Calculated properties

Al5As3P2 [#160] | GFN1-xTB (tight binding) | volume per atom 21.5 Å³/atom
VCo3N [Pm-3m] | SevenNet-l3i5 (machine-learned potential) | formation enthalpy -0.13 eV/atom
GePdPtSi [#11] | PET-OMat-S (machine-learned potential) | formation enthalpy -0.55 eV/atom
La2PbSc2Si [#107] | PET-OMAD-S (machine-learned potential) | wavenumber of the lowest-lying optical phonon at the Brillouin zone centre (negative if imaginary) 59.03 cm^-1
Co3Mg2O5 [#44] | TPSS (remark: doubtful) | largest local magnetic moment (spin contribution) 2.369 μB
Ru4GeSi3 [R3], +1.5% uniaxial strain along [0001], other dimensions held | GGA-PBE | strain energy per atom 3.233 meV per atom | uniaxial stress (+ tensile, − compressive) 5.145 GPa
MoS8W3 [#44] | WC (remark: doubtful: it includes the strain energy of another functional's geometry) | formation enthalpy -1.07 eV/atom
O6PbRu2Zr [#123] | GGA-PBEsol | volume per atom 11.6 Å³/atom
RhIr3O8 [Cmmm] | MACE-MPA-0 (machine-learned potential) | bulk modulus 240 GPa
O8Ti3Zr [#10], biaxially strained by +1.5% in the (100) plane | rigid-ion Morse (force field) | volume per atom 11.2 Å³/atom
Ta2NbC3 [P-6m2], -2% uniaxial strain along [0001] | optB88-vdW | electronic density of states near the Fermi level (within about 0.4 eV) 0.422 states/eV per atom
Pt6GeSi2 [P-6] | SCAN | electronic density of states near the Fermi level (within about 0.2 eV) 0.189 states/eV per atom